Computed values

Formula; System; Method; Remark; Mean Bader charge of the Si bonded to it (before the kick) [e]
Si(110), with one H on each top Si atom, then modified (added H: 4.8 per nm²); recoil ejection of H from the surface, kick along the outward normal to the H atom, which has 1 H-Si bond to the surface and is outermost, 1.25 nm² cell at 0 K; r²SCAN; Bader's method divides the host's own bonds unreliably; 1.96